Computed values

DFT-r2SCAN gives La2Ni4ZnGe3 in P-4m2 a bulk modulus K of 118 GPa.
DFT-r2SCAN predicts that AgCu2PS4 in Pmn21 has a bulk modulus K of 77 GPa.
DFT-r2SCAN gives Zr3PdIn4 in P4/mmm a bulk modulus K of 107 GPa.
DFT-r2SCAN predicts that La2ScHfAs4 in P2/m has a bulk modulus K of 89 GPa.
DFT-r2SCAN gives Sc5Ni in C2/m a bulk modulus K of 64 GPa.
DFT-r2SCAN predicts that MgPd2Pt4 in C2/m has a bulk modulus K of 205 GPa.
DFT-r2SCAN gives Sr4CaYCu4Ga2O14 in C2 a bulk modulus K of 126 GPa.
DFT-r2SCAN predicts that Co2NiPd in P4/nmm has a bulk modulus K of 202 GPa.
DFT-r2SCAN predicts that HfRh4Zn2Ge in P4/mmm has a bulk modulus K of 207 GPa.
r2SCAN+U predicts that LaCoAsO6 in C2 has a bulk modulus K of 165 GPa.
DFT-r2SCAN gives TmPtGa in Pnma a bulk modulus K of 130 GPa.
r2SCAN+rVV10 predicts that NbMoTe4 in Pm has a bulk modulus K of 40 GPa.
r2SCAN+U predicts that BiCu3Ni4O12 in Im-3 has a bulk modulus K of 201 GPa.
r2SCAN+rVV10 gives InGeTe3 in P-31m a bulk modulus K of 27 GPa.
DFT-r2SCAN predicts that SrIn8 in I4/mmm has a bulk modulus K of 38 GPa.
DFT-r2SCAN gives β-Zn3(PO4)2 a bulk modulus K of 89 GPa.